First-principles data

LDA gives GaAsO4 [C222_1, No. 20] a formation energy from the elements of -1.6 eV per atom. Experimentally, GaAsO4 (P3121) has a formation enthalpy of -1.739 eV/atom (298 K).

LDA predicts that Cu2HgSnS2Se2 [P1, No. 1] (remark: doubtful: it includes the strain energy of another functional's geometry) has a formation energy from the elements of -0.3 eV per atom.

GGA-PBEsol predicts that ScFeCr2O6 [R3, No. 146] (remark: not the ground state) has a formation energy from the elements of -2.2 eV per atom.

LDA gives CsRbCd2SbAs [Amm2, No. 38] (remark: doubtful: it includes the strain energy of another functional's geometry) a formation energy from the elements of -0.4 eV per atom.

GGA-PBEsol predicts that NbRh2Zn [Fm-3m, No. 225] has a formation energy from the elements of -0.5 eV per atom.

LDA gives SrRuAl2 [Cmcm, No. 63] (remark: doubtful: it includes the strain energy of another functional's geometry) a formation energy from the elements of -0.3 eV per atom.

r²SCAN gives Hg2Sn2S3Te [Cm, No. 8] a formation energy from the elements of -0.3 eV per atom.

r²SCAN gives ordered GaAs0.8Sb0.2 [R-3m, No. 166] a formation energy from the elements of 0.0 eV per atom.

PET-OMAD-S (machine-learned potential) predicts that InAlPSb [P-4m2] has a formation energy from the elements of -0.2 eV per atom.

r²SCAN gives Sn2GeSi [I-42d] a formation energy from the elements of 0.1 eV per atom.

GGA-PBEsol predicts that Ta8Sn [I4/mmm, No. 139] has a formation energy from the elements of 0.0 eV per atom.

PET-OMat-S (machine-learned potential) predicts that CoCu3 [Cmmm, No. 65] has a formation energy from the elements of 0.1 eV per atom.